First-principles data

Task: estimate the HSE06 result for orthorhombic Na₃NpO₄ (space group Fmmm).
Answer: maximum site-projected spin moment 1.757 Bohr magnetons

Q: What does PET-OMat-S (machine-learned potential) give for CsCl-type MnRh (remark: without LO-TO splitting)?
A: The highest-frequency Γ mode without LO–TO splitting is 217 1/cm.

Q: What does PET-OMat-S (machine-learned potential) give for tetragonal Sc₃Cd₂In (space group P4/mmm)?
A: The polycrystalline shear modulus in the Voigt-Reuss-Hill approximation is 30.25 GPa, the modulus of elasticity (Hill average) is 78.75 GPa, the elastic tensor component C11 is 80.46 GPa, the elastic tensor component C12 is 58.15 GPa, the elastic tensor component C13 is 59.54 GPa and the elastic tensor component C33 is 79.91 GPa.

Task: estimate the rVV10 result for Sn2Te3 (space group R-3m).
Answer: E_form -0.16 eV per atom

Task: estimate the r2SCAN+rVV10 result for trigonal Hf₂PtS₆ (space group P3̄m1).
Answer: conduction-band effective mass 0.59 m_e

Q: What does PBEsol give for tetragonal Cs₂MgH₄ (space group I4/mmm)?
A: The E_form is -0.29 eV per atom.

Task: estimate the LDA+U result for monoclinic Cu₂SiSe₃ (space group Cc).
Answer: m_h* (harmonic average over directions) 0.212 m_e

Task: estimate the EV93 result for trigonal Pb₅CdSe₃Te₃ (space group P3m1).
Answer: m_h* (harmonic average over directions) 0.220 m_e

Q: What does r2SCAN give for Pb2SnTiO6 (space group P4/mmm)?
A: The crystal density is 8.696 g/cm^3, the average nearest-neighbor distance ⟨d_NN⟩ is 2.140 Å, the a-axis lattice constant is 4.021 Å, the c is 7.995 Å and the avg. NN distance at the Sn site (6 neighbors) is 2.030 Å.

Q: What does M11-L give for hexagonal Pd₂S (space group P6₃/mmc)?
A: The density of states N(E) averaged over approximately E_F ± 0.2 eV is 0.552 states/eV per atom.

Task: estimate the HSE06 result for rhombohedral TiPt (space group R3̄m) (remark: doubtful: it includes the strain energy of another functional's geometry).
Answer: relative energy E_rel (reference: Pmma structure) 400.5 meV per atom

Q: What does HSE06 give for tetragonal La₂TiZnAs₂O₂ (space group P4̄m2)?
A: The atomic volume is 19.2 Å³ per atom.

Task: estimate the PBEsol result for tetragonal RaCrS₂ (space group P4/nmm) (nonmagnetic calculation).
Answer: density of states N(E) averaged over approximately E_F ± 0.4 eV 1.479 states/eV per atom and energy difference ΔE relative to the ferromagnetically initialised solution 1114 meV per Cr atom

Q: What does OFR2 give for rhombohedral LuYAsSb (space group R3m)?
A: The atomic volume is 25.5 Å³ per atom.

Q: What does PBEsol give for rhombohedral Pb₃Ge₅ (space group R3m)?
A: The density of states N(E) averaged over approximately E_F ± 0.2 eV is 0.371 states/eV per atom.

Task: estimate the LDA result for trigonal Ti₅SSe₉ (space group P3m1) (remark: doubtful: it includes the strain energy of another functional's geometry).
Answer: E_form -1.16 eV per atom

Task: estimate the r2SCAN result for orthorhombic Sc₂AgZn (space group Pmma) (+1.5% biaxial (001) strain at constant perpendicular cell length).
Answer: average nearest-neighbor distance ⟨d_NN⟩ 2.915 Å, minimum distance from Zn to its nearest neighbors 2.882 Å and longest Zn–X distance (X = first-shell neighbor) 3.445 Å

Q: What does r2SCAN give for monoclinic Ga₅P₃As₂ (space group C2)?
A: The m_h* (harmonic average over directions) is 0.189 m_e.

Task: estimate the r2SCAN+SOC result for tetragonal FePdAs (space group P4/nmm) (in the unit cell of FePdP).
Answer: magnetic moment 0.40 μB/atom

Task: estimate the r2SCAN+rVV10 result for CeCoSi (space group P4/nmm) (+1.5% uniaxial strain along [001], other dimensions held).
Answer: density of states N(E) averaged over approximately E_F ± 0.2 eV 0.986 states/eV per atom, spin polarization around the Fermi energy 80.85 % and maximum site-projected spin moment 0.692 Bohr magnetons

Task: estimate the MACE-MPA-0 (machine-learned potential) result for Sc6C3N2 (space group R-3m).
Answer: atomic volume 15.0 Å³ per atom

Q: What does HSE06 give for trigonal KMoOsO₆ (space group P312)?
A: The calculated bandgap energy is 1.27 eV.

Task: estimate the HSE06 result for Ca2TeSO8 (space group P-4m2).
Answer: E_form -1.95 eV per atom

Task: estimate the r2SCAN result for rhombohedral Pb₅SnZnSe₇ (space group R3m) (pressurized to 3 GPa).
Answer: volumetric change -5.911 %